## tetragonal La3 N6 Ni2 in I4/mmm, #139
r²SCAN results
remark: not the ground state; doubtful
D_calc: 6.638 g cm⁻³
nearest-neighbor distance averaged over all atoms: 2.169 Å
cell length a: 3.821 Å
unit-cell parameter c: 21.19 Å
average first-shell bond length around the N site: 2.180 Å

## monoclinic Bi1 O7 Sb1 Te2 in C2/c, #15
HSE06 results
D_calc: 6.116 g cm⁻³
nearest-neighbor distance averaged over all atoms: 1.958 Å
cell length a: 13.32 Å
cell length b: 7.902 Å
unit-cell parameter c: 8.052 Å
β angle of the conventional unit cell: 116.5 °

## orthorhombic Al1 Cu2 F5 in Immm, #71
PBEsol results
D_calc: 4.759 g cm⁻³
nearest-neighbor distance averaged over all atoms: 1.907 Å
cell length a: 3.575 Å
cell length b: 5.184 Å
unit-cell parameter c: 9.379 Å
avg. NN distance at the Cu site (6 neighbors): 2.305 Å

## SrAuNi4 in P-6m2
r²SCAN results
D_calc: 9.146 g cm⁻³
nearest-neighbor distance averaged over all atoms: 2.557 Å
cell length a: 5.213 Å
unit-cell parameter c: 4.006 Å
avg. NN distance at the Au site (6 neighbors): 2.565 Å

## CuAl4Sb4Te in Cm
PBEsol results
D_calc: 4.622 g cm⁻³
nearest-neighbor distance averaged over all atoms: 2.627 Å
cell length a: 7.512 Å
cell length b: 4.337 Å
unit-cell parameter c: 17.52 Å
β angle of the conventional unit cell: 98.34 °

## tetragonal Ba1 S3 Ti1 in P4mm, #99
PBEsol results
D_calc: 4.326 g cm⁻³
nearest-neighbor distance averaged over all atoms: 2.533 Å
cell length a: 4.751 Å
unit-cell parameter c: 4.785 Å
average first-shell bond length around the S site: 2.361 Å

## tetragonal In2 P1 Sr4 in I4_1/amd, #141
r²SCAN results
D_calc: 3.862 g cm⁻³
nearest-neighbor distance averaged over all atoms: 3.071 Å
cell length a: 5.704 Å
unit-cell parameter c: 32.31 Å
avg. NN distance at the P site (6 neighbors): 2.873 Å

## tetragonal Al2 Ba1 O6 Ti1 in I-42m, #121
r²SCAN results
D_calc: 5.276 g cm⁻³
nearest-neighbor distance averaged over all atoms: 1.982 Å
cell length a: 5.358 Å
unit-cell parameter c: 7.350 Å
avg. NN distance at the Ti site (4 neighbors): 1.981 Å

## orthorhombic La1 Sb2 in Cmmm, #65
PBEsol results
D_calc: 7.446 g cm⁻³
nearest-neighbor distance averaged over all atoms: 3.180 Å
cell length a: 4.507 Å
cell length b: 16.70 Å
unit-cell parameter c: 4.533 Å
average first-shell bond length around the Sb site: 3.395 Å

## Zr2FeCo in P4/mmm
PBEsol results
D_calc: 8.010 g cm⁻³
nearest-neighbor distance averaged over all atoms: 2.713 Å
cell length a: 3.142 Å
unit-cell parameter c: 6.244 Å
avg. NN distance at the Zr site (8 neighbors): 2.715 Å

## tetragonal Ge2 Ni1 V1 Zr2 in P-4m2, #115
PBEsol results
D_calc: 7.525 g cm⁻³
nearest-neighbor distance averaged over all atoms: 2.584 Å
cell length a: 3.762 Å
unit-cell parameter c: 6.821 Å
avg. NN distance at the Ni site (8 neighbors): 2.582 Å

## Pt3AgCu4In4 in P3m1
PBEsol results
D_calc: 12.32 g cm⁻³
nearest-neighbor distance averaged over all atoms: 2.649 Å
cell length a: 4.436 Å
unit-cell parameter c: 11.13 Å
average first-shell bond length around the Pt site: 2.909 Å

## Cd2NiO3 in P-3m1
PBEsol results
D_calc: 7.956 g cm⁻³
nearest-neighbor distance averaged over all atoms: 2.224 Å
cell length a: 3.196 Å
unit-cell parameter c: 7.822 Å
avg. NN distance at the Cd site (6 neighbors): 2.336 Å

## monoclinic Br2 Cl4 Hf1 Rb2 in C2/m, #12
HSE06 results
D_calc: 3.689 g cm⁻³
nearest-neighbor distance averaged over all atoms: 2.742 Å
cell length a: 12.97 Å
cell length b: 7.412 Å
unit-cell parameter c: 7.437 Å
β angle of the conventional unit cell: 124.9 °

## orthorhombic Al4 Co5 Rh1 Ti1 W1 in Pmmm, #47
PBEsol results
D_calc: 8.258 g cm⁻³
nearest-neighbor distance averaged over all atoms: 2.474 Å
cell length a: 2.857 Å
cell length b: 4.222 Å
unit-cell parameter c: 12.29 Å
avg. NN distance at the Rh site (14 neighbors): 2.726 Å

## orthorhombic Al1 La3 Mg2 O8 in Amm2, #38
r²SCAN results
D_calc: 5.692 g cm⁻³
nearest-neighbor distance averaged over all atoms: 1.986 Å
cell length a: 5.505 Å
cell length b: 5.474 Å
unit-cell parameter c: 12.01 Å
avg. NN distance at the Al site (5 neighbors): 2.099 Å